First-principles data

Ba3Ge2Zn4 (C2/m), (010) surface, 8.8 Å thick by r2SCAN meta-GGA => surface energy 0.7 J/m2
Nb3Si2 (P4/mbm), (101) surface, 10.8 Å film by SevenNet-l3i5 (machine-learned potential) => surface energy 2.6 J/m2
In6Sn7 (R-3m), (10-11) surface, 10.9 Å thick by DFT (PBEsol) (remark: doubtful: the cells may differ in a second way, such as a distortion that only some of them made, so their differences needn't come from the stated change) => surface energy 0.4 J/m2
AuCu5 (Cmmm), (100) surface, 9.2 Å thick by EAM (force field) => surface energy 1.4 J/m2
AgAlScZn (F-43m), (110) surface, 9.1 Å thick by rVV10 (remark: doubtful: it includes the strain energy of another functional's geometry) => surface energy 1.2 J/m2
TiCoGe (P63mc), (10-10) surface, 6.9 Å film by DFT (PBEsol) => surface energy 2.6 J/m2
LiSrP (P63/mmc), (11-20) surface, 4.3 Å film by DFT (PBEsol) => surface energy 0.8 J/m2
Cd3HgTe4 (P3m1), (11-20) surface, 6.9 Å thick by PET-OMAD-S+D3(BJ) (machine-learned potential) => surface energy 0.4 J/m2
Cd4HgSTe4 (R3m), (11-20) surface, 9.0 Å thick by HISS (remark: doubtful: it includes the strain energy of another functional's geometry) => surface energy 0.2 J/m2
BiCsHIn (P3m1), (11-20) surface, 4.8 Å thick by PET-MAD-S 1.6 (machine-learned potential) => surface energy 0.4 J/m2
PtV8 (I4/mmm), (101) surface, 11.4 Å thick by HSE06 hybrid DFT (remark: doubtful: it includes the strain energy of another functional's geometry) => surface energy 2.8 J/m2
PtTa8 (I4/mmm), (100) surface, 4.8 Å thick by DFT (PBEsol) => surface energy 3.3 J/m2
CoGa4Rh3 (P4/mmm), (110) surface, 8.4 Å thick by DFT (PBEsol) => surface energy 1.5 J/m2
Cd2HgSSe2 (P3m1), (11-20) surface, 10.6 Å film by Stillinger-Weber (force field) => surface energy 0.7 J/m2
AlInSc (P-6m2), (11-20) surface, 11.6 Å thick by r2SCAN meta-GGA => surface energy 1.0 J/m2
CsBC2F8 (P21/m), (010) surface, 3.8 Å film by HSE06 hybrid DFT => surface energy 0.1 J/m2
CaO2Sr (P4/mmm), (110) surface, 12.4 Å thick by r2SCAN meta-GGA => surface energy 0.6 J/m2
CaSr8 (I4/mmm), (100) surface, 12.4 Å thick by HSE06 hybrid DFT (remark: doubtful: it includes the strain energy of another functional's geometry) => surface energy 0.4 J/m2
Ba2F6Pb (Immm), (001) surface, 19.2 Å thick by vdW-DF (remark: doubtful: it includes the strain energy of another functional's geometry) => surface energy 0.6 J/m2
TiV2 (P63/mmc), (10-10) surface, 4.3 Å thick by DFT (PBEsol) => surface energy 2.3 J/m2
H5La2 (I41/amd), (110) surface, 5.8 Å thick by HSE06 hybrid DFT (remark: doubtful: it includes the strain energy of another functional's geometry) => surface energy 0.9 J/m2
cubic BaF2 (Fm-3m), (110) surface, 6.5 Å film by LDA (VWN) (remark: doubtful: it includes the strain energy of another functional's geometry) => surface energy 0.6 J/m2; vs experimental value: BaF2 (Fm-3m): surface energy 0.28 J/m² (single crystal, solid-vapour)
FePtTi2 (P4/mmm), (110) surface, 10.1 Å thick by HSE06 hybrid DFT (remark: doubtful: it includes the strain energy of another functional's geometry) => surface energy 2.4 J/m2
B3CV3 (Cmcm), (001) surface, 5.9 Å thick by HSE06 hybrid DFT (remark: doubtful: it includes the strain energy of another functional's geometry) => surface energy 3.7 J/m2
CaInMg (P4/nmm), (100) surface, 13.3 Å thick by BEEF-vdW => surface energy 0.7 J/m2
L12 Pt3Sn (Pm-3m), (311) surface, 4.8 Å film by HSE06 hybrid DFT (remark: doubtful: it includes the strain energy of another functional's geometry) => surface energy 1.6 J/m2
Ca4IrZn (C2/c), (001) surface, 5.5 Å thick by MACE-MPA-0 (machine-learned potential) => surface energy 0.3 J/m2
SrAg3Ga (I4mm), (100) surface, 7.0 Å film by r2SCAN meta-GGA => surface energy 0.8 J/m2
ScPd4Ga2Al (R-3m), (10-10) surface, 5.1 Å film by HSE12 (remark: doubtful: it includes the strain energy of another functional's geometry) => surface energy 1.3 J/m2
SbTi3 (Pm-3m), (111) surface, 11.8 Å thick by DFT-LDA (remark: doubtful: it includes the strain energy of another functional's geometry) => surface energy 1.6 J/m2
dhcp FeH, (11-20) surface, 5.2 Å thick by r2SCAN meta-GGA => surface energy 1.6 J/m2
Ca3Mg4 (I4/mmm), (101) surface, 3.7 Å thick by r2SCAN meta-GGA => surface energy 0.7 J/m2